Calculated properties

[harmonic transition-state theory on optB88-vdW//rev-vdW-DF2] elementary step acac* + HCOOH* -> Hacac* + HCOO* on the Ru(10-15) surface, Hacac: acetylacetone (enol), acac: acetylacetonate (remark: the same calculation in rev-vdW-DF2 missed its lab check on barriers; the barrier may be too low, as DFT didn't follow the whole path): log10 of the forward rate constant in s⁻¹ (200 °C, per site at unit coverages) = 10.1, log10 of the forward rate constant in s⁻¹ (300 °C, per site at unit coverages) = 10.5, log10 of the forward rate constant in s⁻¹ (400 °C, per site at unit coverages) = 10.8, log10 of the backward rate constant in s⁻¹ (300 °C, per site at unit coverages) = 4.7
[harmonic transition-state theory on r2SCAN+rVV10//rev-vdW-DF2] splitting of chemisorbed Mo(CH2CHCH2) into a molybdenum adatom and adsorbed CH2CHCH2 on Mo(110) (remark: the same calculation in rev-vdW-DF2 missed its lab check on barriers): log10 of the forward rate constant in s⁻¹ (200 °C) = 6.8, log10 of the forward rate constant in s⁻¹ (300 °C) = 7.8, log10 of the forward rate constant in s⁻¹ (400 °C) = 8.5, log10 of the backward rate constant in s⁻¹ (300 °C, per site at unit coverages) = 6.5
[harmonic transition-state theory on optB88-vdW//rev-vdW-DF2] the reaction O3* → O2* + O* on Rh(211) (remark: the same calculation in rev-vdW-DF2 missed its lab check on barriers; it probably has a faster way to split; no saddle, as the path falls straight to the products): log10 of the forward rate constant in s⁻¹ (200 °C) = 11.2, log10 of the forward rate constant in s⁻¹ (300 °C) = 11.3, log10 of the forward rate constant in s⁻¹ (400 °C) = 11.3, log10 of the backward rate constant in s⁻¹ (300 °C, per site at unit coverages) = -12.3, log10 of the reaction probability per collision from the gas (300 °C) = 0.0
[harmonic transition-state theory on optB88-vdW//rev-vdW-DF2] the reaction Ir(C2H4)* → Ir* + C2H4* on Ir(111) precovered with 3.9 I per nm², 1.03 nm² cell (remark: the same calculation in rev-vdW-DF2 missed its lab check on clean surfaces' barriers; DFT didn't follow the whole path): log10 of the forward rate constant in s⁻¹ (200 °C) = -0.7, log10 of the forward rate constant in s⁻¹ (300 °C) = 1.6, log10 of the forward rate constant in s⁻¹ (400 °C) = 3.2, log10 of the backward rate constant in s⁻¹ (300 °C, per site at unit coverages) = 6.4